First-principles data

crystal & space group & functional & result \\
\hline
In$_{3}$WN$_{5}$ (indium tungsten nitride) & P2$_{1}$ & r2SCAN & calculated density 6.71 g/cc; decomposition energy ΔE$_{d}$ (compound minus competing phases) 95 meV atom⁻¹; E$_{coh}$ 4.47 eV per atom \\
MnV$_{11}$N$_{6}$ (manganese vanadium nitride) & Cm & r2SCAN & calculated density 6.23 g/cc; decomposition energy ΔE$_{d}$ (compound minus competing phases) 39 meV atom⁻¹; E$_{coh}$ 5.65 eV per atom; electronic DOS g(E$_{F}$) 0.54 per eV per atom \\
Fe4CoBe20Al5 & I-4 & PBEsol & calculated density 3.77 g/cc; decomposition energy ΔE$_{d}$ (compound minus competing phases) 0 meV atom⁻¹; electronic DOS g(E$_{F}$) 0.57 per eV per atom \\
Mg7NiO8 & P4/mmm & r²SCAN+U & magnetic moment per atom 0.00 μB per atom \\